Calculated properties

| compound | symmetry | functional | density-of-states mass of conduction electrons [mₑ] | conduction-band effective DOS at 300 K [cm⁻³] | ΔE to next CB [eV] | m_h [mₑ] | hole DOS mass m_dh [mₑ] | valence band effective density of states N_v at 300 K [cm⁻³] |
|---|---|---|---|---|---|---|---|---|
| SnSi2Te6 | C2/c | r2SCAN+rVV10 | 0.78 | 1.7e+19 | 0.15 | 0.36 | 0.78 | 1.7e+19 |